DFT results

substitutional C on the Si site near the SiO2/4H-SiC(1-100) interface, 0.3 Å from interface 1 in a-SiO2, coordinated by 1 C and 3 O | HSE06 (remark: one site in one model; one charge is only metastable; this method missed its lab check; includes rebonding) | vertical (+1 → 0) level relative to the valence band maximum of 4H-SiC 1.75 eV | structural relaxation energy after vertical charging, q = +1 to q = 0 2.30 eV | ΔQ = (Σ m_i ΔR_i²)^½ between charge states +1 and 0 3.3 amu^½ Å
IGZO (R3m), Sc at the Ga position, ordered cell, neutral defect density 1e20 cm⁻³ | HSE06 (partly with r²SCAN force constants) + T-matrix and Boltzmann transport (remark: the same calculation in r2SCAN missed its lab check; the real, disordered material conducts heat much less well) | c-axis lattice thermal conductivity κ_L at room temperature 17.5 W/m-K
α-cristobalite SiO2(101) with 4.9 single silanols per nm², band of the O-H stretch of OH bonded to Si (the lower in wavenumber of 2 such; one mode per cell) at the reacting site after the step Y-O-H* + HfCl4 → Y-O-HfCl3* + HCl (earlier: YCp3 binds at O-H and loses Cp as CpH, then H2O replaces the grafted group's Cp with OH, releasing CpH (twice)), 1.6 nm² cell | PBEsol (remark: such values missed their lab check in r2SCAN+rVV10; another conformer than in r2SCAN+rVV10; one OH had gained or lost an atom beforehand, which the equation doesn't show; the product may have lower forms) | vibrational frequency in the harmonic approximation 3631 cm^-1
amorphous Ga-Zn oxide (Ga:Zn = 2:1), Zn atom (neighbours O at 1.93, 1.94, 2.21 and 2.34 Å; H at 1.75 Å; nearest metal Ga at 2.85 Å; 1.75 Å from the defect) at an O vacancy holding two H (charge +1; as H2; the missing O was bonded to 2 Ga and 2 Zn; nearest metals Ga at 2.2 Å, Ga at 2.3 Å, Zn at 2.3 Å, Zn at 2.4 Å and Zn at 3.4 Å) | r2SCAN (remark: not checked against measurements; a learned potential made the glass; the isotropic part lacks core polarization; this form is never the stable one in HSE06) | A_iso(⁶⁷Zn) 186 MHz | smallest-magnitude ⁶⁷Zn A-tensor principal component 177 MHz | ⁶⁷Zn hyperfine principal value (intermediate in magnitude) 182 MHz | ⁶⁷Zn hyperfine tensor eigenvalue of greatest magnitude 200 MHz
parallel bilayer of GaSe-type AlS on HfS2 midway between AbC AbbA and AbC BccB stacking, stacking sequence read from the bottom up, capital letters denote anions, lattice-matched by strain | HSE06-D3(BJ) on r²SCAN+rVV10 geometries (remark: not checked against measurements) | potential step ΔV (upper minus lower vacuum) 26.7 mV
Os_1 on Ta(110) | PBEsol (remark: the same calculation in r2SCAN+rVV10 missed its lab check on barriers) | minimum activation energy for surface diffusion by hopping 0.849 eV
ditungsten nitride (I41/amd), Y at the W position | optB86b-vdW on r²SCAN geometries (remark: not checked against measurements; the host's order may not be its lowest) | solution energy of Y relative to bulk Y and bulk W -1.40 eV
the gas-phase protolysis HfI4 + HN(CH3)2 → Hf(N(CH3)2)I3 + HI | ωB97X-D3(BJ) | Hf–I interatomic distance for the bond that reacts in the first reactant 2.64 Å | Mayer bond order of the reacting Hf-I bond in the first reactant 1.26 | Hirshfeld charge of Hf in the first reactant 0.39 e | H–N bond length (reacting bond, second reactant) 1.01 Å | second-reactant Mayer bond order for the H–N bond that undergoes reaction 0.98
the gas-phase insertion MoH2(EtCp)2 + SiH2 → MoH(EtCp)2(SiH3) | ωB97X-D3(BJ) | entropy change at 298 K and 1 bar from the separated reactants to the singlet activated complex of step 1 of 2 -163.0 J/(mol K) | ZPE correction to the TS enthalpy relative to the isolated reactants (singlet surface, step 1 of 2) 10.6 kJ mol⁻¹
one HF molecule on free-standing pristine monolayer InSe, at the transition state for passing through | r²SCAN+rVV10 (remark: bonds of the sheet break open; the molecule splits and forms again on the way) | rim widening, average in-plane displacement of the nearest Se atoms away from the permeant 1.05 Å | rim widening, average in-plane displacement of the nearest In atoms away from the permeant 0.38 Å | displacement of the most displaced sheet atom 1.32 Å | deformation energy E_def of the sheet 2.08 eV | total spin magnetic moment 0.00 Bohr magnetons
HF2⁻ attack on a ScCl2(H2O)-NHSc(OH)2(H2O) cluster representing ScN with Sc–N bond rupture in aqueous medium, 3 additional explicit water molecules, 1 M etchant, pathway in which the metal first binds the incoming group | LC-ωPBE-D3(BJ)/SMD//B3LYP-D4 (remark: this method missed its lab check; no saddle was found, so a constrained structure stands in for it; includes the metal's uptake of water; the metal may hold too few waters; forms with a further bridge, which can be much lower, were left out) | Gibbs energy of the third activated complex (breaking of the Sc-N bond and transfer of H) minus that of the separated reactants at 25 °C -97.7 kJ mol⁻¹
hafnium(IV) silicate (I41/amd), B at the Si position complexed with P at the Si position, charge +1, spin 1/2, about Cs symmetry, nucleus: O with 1 B at 1.62 Å and 2 Hf at 2.32 to 2.36 Å, with the most spin | HSE06 | ¹⁷O Fermi contact term -54.3 MHz | anisotropic part b of the ¹⁷O hyperfine interaction (A∥ = a_iso + 2b) -129 MHz | e²qQ/h for ¹⁷O -13.5 MHz | electric field gradient asymmetry parameter 0.46 | Voronoi spin population of the atom 0.864 electrons | spin-up minus spin-down s occupation in the atom's PAW sphere 0.013 electrons